Relaxed structures from a DFT study of an O vacancy near the interface of amorphous Al2O3 on ZnO(11-20)

They can include metastable forms and reference structures, such as a clean host or a free molecule. Learned potentials proposed many of the starting structures, and made any amorphous part.

A periodic cell (Al50O139Zn64), relaxed in r2SCAN:
253
Lattice="11.2082 0 0 0 10.4233 0 0 0 24.4161" pbc="T T T"
Zn 7.564 2.264 0.216
O 7.551 0.096 0.416
O 7.536 5.192 0.513
O 3.951 7.204 0.52
O 9.836 1.682 0.618
Zn 3.815 5.209 0.618
Zn 7.534 7.238 0.578
Zn 9.509 10.141 0.59
O 3.805 2.105 0.82
Zn 1.886 2.647 0.804
O 1.867 4.639 0.76
O 9.52 7.314 0.826
Zn 1.978 7.922 0.767
O 1.999 9.825 0.801
Zn 3.737 0.102 0.915
Zn 9.386 5.223 0.97
O 6.764 2.163 2.119
Zn 6.757 0.119 2.218
Zn 6.637 5.18 2.231
Zn 10.398 2.497 2.286
O 4.734 4.659 2.269
Zn 4.841 7.855 2.256
O 4.896 9.85 2.312
O 10.376 9.782 2.345
Zn 1.026 10.408 2.342
O 1.094 1.974 2.404
Zn 4.893 2.696 2.369
O 10.425 4.501 2.396
O 1.126 7.198 2.44
O 6.653 7.207 2.366
Zn 10.47 7.827 2.426
Zn 1.051 5.251 2.472
Zn 7.639 2.618 3.835
O 7.611 9.833 3.843
Zn 3.916 0.002 3.942
O 3.942 1.987 3.932
O 9.495 1.969 3.943
O 7.599 4.593 3.87
Zn 3.889 5.26 3.94
O 3.912 7.234 3.899
Zn 7.628 7.835 3.908
Zn 2.063 2.59 3.997
O 2.042 4.571 4.006
Zn 9.467 5.187 4.01
O 9.489 7.162 4.003
Zn 2.05 7.859 4.028
O 2.039 9.829 3.976
Zn 9.489 10.412 3.968
O 6.733 1.971 5.483
O 4.84 4.589 5.537
Zn 6.712 5.216 5.511
Zn 4.856 7.807 5.538
O 4.855 9.784 5.542
Zn 6.722 10.41 5.511
O 1.115 1.964 5.605
Zn 4.869 2.608 5.555
Zn 10.45 2.576 5.557
O 10.444 4.555 5.591
Zn 1.101 5.193 5.623
O 1.109 7.172 5.625
O 6.724 7.191 5.564
Zn 10.444 7.791 5.601
O 10.437 9.773 5.579
Zn 1.097 10.409 5.594
Zn 7.67 2.561 7.117
O 7.651 4.541 7.112
O 7.656 9.758 7.123
O 9.537 1.929 7.187
O 3.934 1.952 7.158
Zn 2.061 2.572 7.223
O 2.051 4.55 7.222
Zn 3.914 5.184 7.172
Zn 9.522 5.157 7.229
O 9.52 7.138 7.215
O 3.926 7.162 7.163
Zn 2.055 7.784 7.241
Zn 7.655 7.78 7.19
O 2.047 9.763 7.197
Zn 3.916 10.393 7.155
Zn 9.524 10.372 7.228
Zn 6.727 5.155 8.732
O 4.868 9.745 8.75
O 6.761 1.911 8.752
Zn 10.481 2.518 8.809
Zn 4.899 2.558 8.763
O 4.856 4.539 8.785
O 10.464 4.498 8.83
O 6.736 7.133 8.833
Zn 10.476 7.749 8.816
Zn 4.867 7.771 8.784
O 10.46 9.727 8.844
Zn 1.111 10.376 8.82
Zn 6.745 10.351 8.771
O 1.156 1.934 8.858
Zn 1.12 5.135 8.859
O 1.137 7.12 8.866
Zn 7.733 2.501 10.349
O 7.679 4.481 10.298
O 7.702 9.677 10.341
Zn 3.899 10.371 10.342
O 9.591 1.824 10.435
O 3.988 1.933 10.378
Zn 3.919 5.133 10.406
O 3.955 7.115 10.406
O 9.561 7.064 10.416
Zn 7.696 7.71 10.449
O 2.047 9.709 10.396
Zn 2.116 2.54 10.482
O 2.047 4.532 10.48
Zn 9.553 5.07 10.491
Zn 2.086 7.743 10.466
Zn 9.579 10.249 10.552
O 4.926 9.732 11.895
O 6.795 1.825 12.014
Zn 10.634 2.364 12.01
Zn 4.89 2.485 12.048
O 4.916 4.507 12.049
Zn 6.819 5.08 11.974
Zn 4.871 7.741 12.041
Zn 6.817 10.216 12.044
O 1.308 1.786 12.138
O 10.528 4.344 12.08
Zn 10.461 7.604 12.08
Zn 1.199 10.235 12.141
Zn 1.159 5.088 12.215
O 1.218 7.148 12.236
O 6.724 7.062 12.214
O 10.527 9.59 12.206
O 8.01 4.123 13.117
O 9.211 6.502 13.192
O 8.075 9.251 13.163
O 2.667 9.404 13.202
O 9.301 1.534 13.415
O 3.735 1.607 13.367
Al 7.751 2.44 13.408
O 2.482 4.17 13.356
O 3.757 6.776 13.391
Al 4.021 5.018 13.548
Al 4.157 10.319 13.481
Al 7.84 7.554 13.567
Al 2.291 7.753 13.584
Al 2.18 2.409 13.746
Al 9.656 4.82 13.651
Al 9.583 9.939 13.903
O 0.565 2.881 14.357
O 0.196 5.543 14.364
O 5.537 9.972 14.436
O 11.085 0.265 14.617
O 6.776 2.007 14.803
Al 10.384 1.956 14.85
O 4.908 4.236 14.84
O 9.926 8.335 14.837
O 9.507 3.714 15.095
O 1.356 8.121 15.094
Al 11.136 7.071 15.167
Al 1.25 4.344 15.331
O 7.493 7.331 15.32
Al 6.773 0.274 15.372
O 8.534 10.384 15.509
O 2.41 0.371 15.733
O 2.699 5.555 15.722
Al 0.972 9.86 15.723
O 2.504 2.997 15.769
Al 6.151 3.233 15.936
Al 3.77 4.17 16.242
O 6.849 4.87 16.253
O 4.941 7.724 16.323
Al 8.947 7.806 16.27
Al 6.273 6.539 16.421
O 10.115 1.82 16.613
O 10.271 6.656 16.648
Al 9.931 3.573 16.811
Al 3.146 1.524 16.858
O 4.643 2.701 16.92
O 0.333 4.357 16.912
Al 3.4 6.756 16.982
O 6.305 0.095 17.055
Al 9.423 0.189 17.087
O 11.063 9.735 17.222
O 7.267 2.765 17.345
O 4.527 5.39 17.464
Al 4.992 9.144 17.61
O 1.683 6.833 17.742
O 8.676 8.803 17.679
O 3.914 0.095 17.868
Al 7.395 4.594 17.923
Al 0.136 5.926 18.008
O 7.168 6.593 18.001
Al 6.993 1.281 18.219
O 9.159 4.446 18.181
O 2.115 1.639 18.426
O 3.832 7.92 18.398
O 8.644 0.753 18.62
O 2.75 4.195 18.883
Al 7.558 8.095 18.874
Al 11.053 9.043 18.884
Al 4.482 4.521 19.036
Al 1.281 3.092 19.097
O 6.108 9.11 19.126
Al 2.786 0.175 19.195
O 6.238 4.184 19.244
O 10.631 7.318 19.151
Al 2.321 7.684 19.154
O 1.587 9.275 19.317
O 10.823 2.417 19.372
O 0.341 4.784 19.438
Al 9.923 3.971 19.79
O 6.245 1.493 19.898
Al 9.646 1.288 20.085
O 10.343 9.979 20.22
O 8.602 2.778 20.359
Al 5.677 10.277 20.414
Al 6.924 3.141 20.544
O 2.169 6.671 20.497
O 8.125 7.731 20.5
Al 2.312 4.834 20.672
Al 9.761 6.931 20.684
O 3.876 10.333 20.654
O 4.184 4.781 20.784
O 1.741 3.067 20.864
O 9.413 5.207 20.99
O 6.85 4.389 21.84
O 11.017 7.585 21.785
O 6.607 9.661 21.789
O 1.349 0.193 22.028
O 10.147 1.253 21.994
Al 10.851 9.995 21.971
Al 5.267 5.123 22.118
Al 7.105 7.843 22.11
Al 1.597 2.004 22.197
O 5.474 6.883 22.199
Al 1.593 7.099 22.16
Al 3.103 10.138 22.337
O 1.838 5.281 22.369
O 2.915 8.296 22.546
Al 8.559 4.936 22.635
O 3.233 1.605 22.728
O 8.466 6.835 22.802
O 8.695 3.277 23.315
O 6.031 1.631 23.394
Al 10.127 2.31 23.421
Al 4.58 7.973 23.422
O 10.159 9.237 23.419
O 0.669 2.872 23.493
O 4.572 4.226 23.497
Al 6.333 10.23 23.526
Al 4.504 2.451 23.615
O 10.286 5.286 23.597
Al 10.245 7.379 23.555
O 4.501 9.84 23.553
Al 0.834 5.031 23.755
O 6.439 8.354 23.849
O 0.874 6.971 23.925

A periodic cell (Al100O277Zn128, charge +2), relaxed in HSE06:
505
Lattice="11.2082 10.4233 0 -11.2082 10.4233 0 0 0 24.4161" pbc="T T T"
Zn -3.648 12.53 0.258
Zn 7.508 13.194 0.268
O -3.647 10.422 0.434
O -7.31 7.138 0.515
O 3.956 7.167 0.509
Zn -1.641 10.265 0.536
O -3.619 15.42 0.456
O -1.551 1.76 0.586
Zn 3.798 5.17 0.614
Zn -3.637 7.277 0.596
O 7.53 10.003 0.604
O -1.388 12.243 0.576
Zn 3.848 15.559 0.641
O 1.839 4.623 0.733
O -3.644 4.772 0.686
Zn 9.487 10.246 0.652
Zn 1.907 18.247 0.704
Zn 1.829 2.624 0.768
O -1.695 7.275 0.795
Zn 1.998 7.925 0.775
Zn 7.613 7.874 0.829
O -9.259 9.737 0.763
O 2.015 9.822 0.808
O -7.464 12.485 0.822
O 3.835 12.47 0.832
O 1.911 15.046 0.806
O -1.724 17.683 0.788
Zn -1.799 5.203 0.926
Zn -7.527 10.469 0.903
Zn 3.767 10.47 0.927
Zn 1.934 13.017 0.858
Zn -1.771 15.682 0.997
O -4.478 12.512 2.139
O 4.763 4.639 2.237
Zn -6.379 7.803 2.243
Zn -4.482 10.486 2.235
O 6.761 12.548 2.17
Zn -4.554 15.63 2.158
Zn -0.843 2.5 2.279
Zn -4.573 5.141 2.334
O -4.542 7.15 2.321
Zn 4.828 7.816 2.272
O -6.347 9.797 2.288
O -0.835 9.801 2.295
O 10.368 9.767 2.34
Zn -10.172 10.371 2.329
Zn 6.723 10.574 2.302
Zn -0.803 12.942 2.291
O 4.738 15.041 2.31
O 1.047 1.938 2.37
O -0.782 4.498 2.388
O 1.116 7.193 2.422
O 6.677 7.2 2.367
Zn -0.746 7.846 2.401
O 4.883 9.804 2.35
Zn 1.038 10.4 2.354
O 1.088 12.386 2.44
Zn -6.336 13.087 2.351
Zn 4.889 13.079 2.407
O -0.782 14.951 2.437
O 1.107 17.6 2.409
Zn -0.738 18.24 2.425
Zn 1.043 5.244 2.468
Zn 1.066 15.646 2.496
O -3.604 9.791 3.845
Zn -3.586 13.035 3.825
O -3.625 15.019 3.822
O -1.717 1.951 3.94
O -3.595 4.575 3.948
Zn 3.897 5.216 3.926
O -7.293 7.209 3.895
O 3.911 7.195 3.901
Zn -3.586 7.8 3.909
O 7.61 9.81 3.895
Zn -7.296 10.401 3.94
Zn -1.73 10.404 3.938
O -7.288 12.388 3.917
O -1.729 12.385 3.926
Zn 7.637 13.027 3.884
Zn 2.036 2.562 3.966
O 2.043 4.547 3.981
Zn -1.729 5.177 4.009
O -1.716 7.156 3.969
Zn 2.045 7.83 4.023
Zn 7.616 7.824 3.973
O -9.176 9.803 3.961
O 2.028 9.799 3.984
Zn 3.901 10.398 3.977
Zn 9.483 10.399 3.983
O 3.933 12.384 3.964
Zn 2.058 12.999 4.028
O 2.041 14.98 4.035
Zn -1.758 15.605 4.037
Zn 3.886 15.655 3.976
O -1.725 17.586 3.988
Zn 2.05 18.255 4.006
O 4.83 4.563 5.532
Zn -6.361 7.796 5.548
O -6.362 9.774 5.542
Zn -4.49 10.396 5.512
O -4.488 12.383 5.474
O 6.724 12.379 5.522
Zn -6.359 13.003 5.547
Zn -0.776 12.984 5.549
Zn -4.508 15.605 5.496
O 1.11 1.95 5.589
Zn -0.762 2.564 5.56
O -0.76 4.544 5.591
Zn -4.505 5.201 5.568
Zn 1.108 5.17 5.614
O -4.493 7.179 5.559
O 1.104 7.152 5.616
O 6.708 7.161 5.583
Zn -0.771 7.777 5.586
Zn 4.84 7.784 5.556
O -0.788 9.76 5.554
O 4.845 9.761 5.57
O 10.438 9.76 5.581
Zn -10.108 10.393 5.59
Zn 1.082 10.39 5.599
Zn 6.709 10.398 5.555
O 1.095 12.37 5.615
Zn 4.862 13.015 5.586
O -0.777 14.967 5.602
O 4.834 14.997 5.572
Zn 1.088 15.606 5.643
O 1.109 17.587 5.61
Zn -0.765 18.204 5.603
O -3.565 9.751 7.131
Zn -3.559 12.971 7.116
O -3.571 14.956 7.109
O -1.673 1.924 7.19
Zn 2.053 2.559 7.212
O -3.557 4.536 7.156
O 2.047 4.538 7.219
Zn -1.685 5.151 7.228
Zn 3.912 5.166 7.176
O -1.692 7.134 7.204
O 3.917 7.146 7.179
O -7.285 7.159 7.176
Zn -3.558 7.773 7.192
Zn 2.045 7.767 7.237
Zn 7.649 7.767 7.206
O 2.036 9.747 7.198
O 7.655 9.745 7.154
O -9.164 9.757 7.195
Zn -7.293 10.382 7.169
Zn -1.694 10.36 7.21
Zn 3.904 10.381 7.182
Zn 9.522 10.367 7.229
O -1.693 12.341 7.172
O -7.282 12.364 7.161
O 3.922 12.365 7.186
Zn 2.051 12.989 7.217
Zn 7.669 12.979 7.151
O 2.041 14.969 7.239
Zn -1.702 15.573 7.236
Zn 3.905 15.602 7.206
O -1.69 17.555 7.214
Zn 2.051 18.202 7.234
Zn -4.494 15.573 8.734
Zn -0.729 2.522 8.811
O -0.747 4.503 8.836
O 4.844 4.536 8.799
Zn -4.493 5.16 8.763
O -4.475 7.139 8.841
O 6.73 7.129 8.844
Zn -0.738 7.741 8.811
Zn -6.345 7.772 8.8
Zn 4.86 7.766 8.797
O -6.352 9.748 8.775
O -0.759 9.721 8.834
O 4.859 9.743 8.778
O 10.462 9.73 8.847
Zn -4.474 10.348 8.777
Zn -10.092 10.374 8.823
Zn 1.102 10.363 8.818
Zn 6.734 10.353 8.789
O -4.466 12.333 8.755
O 1.13 12.348 8.838
O 6.753 12.338 8.784
Zn -0.749 12.939 8.784
Zn -6.329 12.976 8.771
Zn 4.892 12.985 8.785
O -0.752 14.92 8.835
O 4.844 14.966 8.823
Zn -0.734 18.177 8.814
O 1.153 1.934 8.855
Zn 1.12 5.131 8.857
O 1.133 7.118 8.871
Zn 1.111 15.567 8.871
O 1.137 17.551 8.87
O -3.545 4.503 10.333
O -3.546 14.916 10.311
O -1.63 1.845 10.44
Zn 3.918 5.139 10.426
O -7.242 7.131 10.436
O -1.651 7.081 10.423
O 3.961 7.122 10.43
O -9.154 9.719 10.406
O -3.529 9.681 10.364
O 2.047 9.712 10.399
O 7.69 9.685 10.362
Zn -7.296 10.376 10.385
Zn 3.902 10.377 10.374
O -1.663 12.246 10.401
O -7.218 12.363 10.403
O 3.975 12.367 10.404
Zn -3.516 12.935 10.355
Zn 7.719 12.946 10.378
Zn 2.112 12.988 10.409
O -1.648 17.498 10.419
Zn 2.118 2.548 10.471
O 2.045 4.54 10.487
Zn -1.669 5.086 10.484
Zn -3.519 7.715 10.46
Zn 2.091 7.743 10.464
Zn 7.692 7.718 10.451
Zn -1.652 10.248 10.527
Zn 9.565 10.273 10.535
O 2.045 14.971 10.494
Zn -1.673 15.507 10.478
Zn 3.922 15.573 10.455
Zn 2.097 18.178 10.464
O 4.914 9.74 11.944
Zn -0.59 2.392 12.009
Zn -4.402 5.114 12.009
O -6.288 9.752 11.964
O -4.411 12.272 12.048
O 6.781 12.271 12.049
Zn -0.653 12.802 11.953
Zn -4.41 15.504 11.99
O 1.293 1.807 12.131
O -0.69 4.371 12.08
Zn -0.747 7.62 12.085
Zn 4.875 7.743 12.068
Zn -6.333 7.757 12.079
Zn -4.398 10.241 12.059
Zn 1.185 10.222 12.121
Zn 6.805 10.238 12.053
Zn -10.006 10.253 12.135
O 1.231 12.224 12.051
Zn -6.329 12.92 12.081
Zn 4.883 12.941 12.071
O -0.671 14.775 12.069
O -6.314 14.947 12.088
O 4.909 14.959 12.111
Zn -0.737 18.06 12.065
Zn 1.152 5.108 12.21
O 6.737 7.068 12.229
O 1.218 7.171 12.248
O -0.702 9.612 12.201
Zn 1.165 15.541 12.234
O 1.222 17.588 12.244
O -0.691 20.04 12.193
O -4.47 7.1 12.256
O -3.204 4.146 13.129
O -3.189 14.56 13.115
O -1.996 6.534 13.211
O -3.15 9.308 13.224
O 8.061 9.272 13.18
O -8.559 9.422 13.233
O 2.638 9.431 13.229
O -1.963 16.949 13.203
O 3.673 12.039 13.348
O 2.455 4.189 13.378
O 3.751 6.794 13.415
O -7.5 12.043 13.387
O -1.885 11.967 13.429
O 9.286 11.97 13.419
Al -3.439 12.879 13.433
Al 7.747 12.891 13.43
O 2.497 14.587 13.353
O 3.758 17.216 13.416
Al -7.072 10.337 13.545
Al 4.128 10.339 13.512
Al 2.114 12.849 13.515
Al -1.557 4.848 13.64
Al 3.991 5.032 13.588
Al -3.344 7.598 13.595
Al 7.862 7.568 13.559
Al 2.286 7.77 13.598
Al -1.538 15.263 13.61
Al 4.006 15.459 13.625
Al 2.292 18.185 13.591
Al 2.154 2.426 13.716
Al -1.6 9.967 13.898
Al 9.588 9.969 13.869
O 0.552 2.9 14.348
O 0.191 5.564 14.363
O 0.676 13.281 14.432
O 0.232 15.951 14.38
O -5.712 10.001 14.531
O 5.49 10.019 14.494
O -0.119 0.306 14.581
O -0.096 10.706 14.621
Al -0.836 1.984 14.836
O -1.237 8.374 14.812
O -4.394 12.415 14.831
Al -0.765 12.392 14.834
O 6.802 12.44 14.839
O -6.333 14.613 14.845
O -1.251 18.794 14.8
O 4.892 14.609 14.878
O -1.648 14.14 15.013
O -1.716 3.735 15.068
O 1.369 8.133 15.117
Al -0.077 17.493 15.135
O 1.348 18.55 15.091
Al -0.064 7.088 15.164
Al 1.246 4.357 15.307
O 7.526 7.336 15.314
O -3.65 7.398 15.365
Al -4.408 10.681 15.405
Al 6.773 10.707 15.385
Al 1.289 14.764 15.419
O 8.536 10.363 15.514
Al -10.217 9.878 15.636
O -2.64 10.352 15.574
O 2.719 5.555 15.696
Al 0.994 9.879 15.734
O -8.769 10.773 15.738
O 2.761 15.998 15.685
O 2.464 2.995 15.799
O 2.421 10.807 15.814
Al -5.106 13.627 15.927
Al 6.151 13.654 15.966
O 2.426 13.505 16.152
O -4.392 15.27 16.222
Al -2.238 18.315 16.226
Al 3.741 4.153 16.251
O -4.395 4.892 16.293
O 4.976 7.692 16.335
Al -2.196 7.959 16.281
Al 3.786 14.586 16.3
Al 6.316 6.532 16.39
Al -4.834 6.593 16.441
O -6.216 7.697 16.381
O -1.136 1.864 16.596
O -1.102 12.312 16.588
O -0.942 17.144 16.634
O -0.926 6.731 16.655
Al -1.28 14.074 16.712
Al -1.305 3.62 16.772
O 0.301 4.394 16.876
Al -8.068 11.943 16.85
Al 3.166 11.958 16.918
O -6.599 13.114 16.931
Al 3.419 6.736 16.975
O 4.683 13.104 16.958
O 0.282 14.886 16.961
Al 3.436 17.173 17.001
O -4.834 10.488 17.104
O 6.358 10.502 17.079
Al -1.745 10.701 17.121
Al 9.408 10.665 17.064
O -0.132 20.274 17.146
O -0.137 9.793 17.246
O -4.028 13.172 17.368
O 7.284 13.197 17.376
O 4.497 5.351 17.485
Al -6.174 9.137 17.648
Al 5.015 9.118 17.599
O 4.443 15.77 17.552
O 1.699 6.793 17.721
O 8.645 8.783 17.681
O -2.488 8.837 17.771
O 1.728 17.252 17.755
O -7.225 10.537 17.867
O 3.982 10.501 17.872
Al -3.908 14.978 17.902
Al -3.837 4.603 17.955
Al 0.14 5.931 17.973
Al 0.121 16.451 18.01
O -4.085 16.955 18.013
O -4.034 6.592 18.058
O -2.143 14.849 18.062
O -2.056 4.465 18.162
Al 7 11.703 18.232
Al -4.189 11.693 18.258
O -7.354 7.927 18.43
O 3.81 7.927 18.374
O -9.08 12.019 18.44
O 8.666 11.152 18.645
O 2.236 11.979 18.569
O -2.5 11.282 18.673
Al 7.517 8.041 18.826
Al 0.045 19.659 18.75
O 2.713 4.142 18.86
Al -3.625 8.092 18.918
Al -0.15 9.091 18.907
Al 4.443 4.457 19.026
O 2.636 14.652 19.006
O -0.417 17.986 19.016
Al 1.281 3.04 19.097
O -0.528 7.353 19.145
Al 2.3 7.651 19.125
O 6.11 9.059 19.134
Al 4.43 14.91 19.084
O -5.067 9.117 19.176
Al 2.886 10.475 19.212
Al -8.306 10.619 19.208
Al 1.408 13.367 19.187
Al 2.342 18.094 19.179
O 1.601 9.249 19.324
O -9.515 9.324 19.32
O -0.305 12.864 19.261
O -4.995 14.581 19.29
O 6.193 14.579 19.254
O -0.386 2.369 19.38
O 0.343 4.76 19.413
Al -1.257 14.336 19.499
O -0.01 15.501 19.585
Al -1.279 3.967 19.741
O 6.286 11.875 19.932
O -4.846 11.913 19.986
Al 9.599 11.732 20.103
Al -1.472 11.795 20.134
O 10.302 9.768 20.244
O -2.61 2.803 20.314
O -0.809 10.062 20.271
Al 5.742 10.215 20.443
O -2.497 13.426 20.369
O 2.149 6.655 20.479
O -3.057 7.719 20.544
O 8.163 7.73 20.469
Al -5.471 10.272 20.475
Al 6.92 13.556 20.527
O 2.124 17.081 20.528
Al -1.298 18.292 20.461
Al 2.24 4.819 20.636
Al -1.41 6.94 20.633
Al -4.23 13.592 20.588
O 3.948 10.239 20.67
O -7.276 10.326 20.685
O 4.104 4.729 20.754
O 4.172 15.157 20.83
Al 2.333 15.252 20.764
O 1.711 3.044 20.865
O -1.79 5.231 20.912
O 1.673 13.513 20.948
O -4.356 4.375 21.814
O -0.211 7.501 21.798
O -4.583 9.608 21.841
O 6.681 9.603 21.82
O -0.174 18.202 21.794
O -1.111 1.179 21.933
O -4.443 14.845 21.867
Al -0.323 10.159 22.023
O -9.862 10.59 22.007
O -0.926 11.875 21.985
Al -0.323 20.401 22.027
Al 5.141 5.089 22.081
O 5.436 6.827 22.125
Al 1.588 7.098 22.135
Al 7.112 7.697 22.121
Al -4.133 7.795 22.131
O 1.42 10.606 22.064
Al 5.277 15.502 22.144
Al 1.605 1.976 22.191
O -5.772 6.844 22.208
Al 1.544 17.484 22.189
Al -8.108 10.102 22.346
Al 3.169 10.096 22.339
Al 1.688 12.39 22.255
O 1.816 5.276 22.353
O 1.871 15.702 22.436
Al -2.59 4.942 22.514
O 2.935 8.263 22.538
O -8.37 8.254 22.597
O -7.986 11.978 22.722
O 3.37 11.987 22.67
O -2.671 17.033 22.756
O -2.831 6.759 22.872
O -2.464 3.301 23.128
O -2.795 13.467 23.171
Al -3.152 15.2 23.17
Al -1.122 2.275 23.368
Al -6.668 7.916 23.439
Al 4.582 7.911 23.398
O -1.028 9.274 23.382
Al -1.079 13.077 23.436
O -1.148 19.708 23.442
O 0.633 2.72 23.489
Al -0.951 7.394 23.529
O -6.738 9.766 23.549
O -5.246 11.952 23.458
O -6.672 14.595 23.482
O 4.654 14.566 23.528
Al -1.07 17.894 23.517
O -0.907 5.299 23.569
O 4.555 9.78 23.566
Al 6.391 10.133 23.583
Al -4.902 10.162 23.567
O 6.164 11.973 23.614
Al -6.736 12.817 23.635
O 0.861 13.215 23.579
Al 4.595 12.785 23.661
O -0.894 14.987 23.705
Al 0.84 5.127 23.763
O 6.433 8.189 23.77
Al 0.864 15.272 23.788
O 0.884 7.001 23.918
O -4.82 8.288 23.879
O 0.638 17.241 23.884
